First-principles data

PBEsol gives a substitutional copper impurity at the lithium site ($\mathrm{Cu_{Li}}$) (site 2 of 2) in hexagonal LiO (6.25% Cu doping) (remark: doubtful: the moment doesn't fit the electron count, so bands are partly filled on this k-mesh) a M$_{tot}$ per cell of 1.232 μB and a maximum local spin moment of 0.188 μB.
LDA predicts that a neutral Ba vacancy in Ba2IrO4 (space group P4/mmm) (28-atom cell) (remark: not the ground state) has a M$_{tot}$ per cell of 9.97 μB and a maximum local spin moment of 1.238 μB.
r2SCAN+rVV10 gives a neutral tellurium vacancy ($\mathrm{V_{Te}}$) in FePTe (space group P2$_1$/c, no. 14) (supercell size: 36 atoms) a M$_{tot}$ per cell of 2 μB and a maximum local spin moment of 1.105 μB.
TM predicts that a substitutional selenium impurity at the arsenic site ($\mathrm{Se_{As}}$) (next to 2 Al and 2 B) in Al$_2$BAs$_3$ (space group Imm2, no. 44) (1 out of 27) has a M$_{tot}$ per cell of 0.940 μB and a maximum local spin moment of 0.228 μB.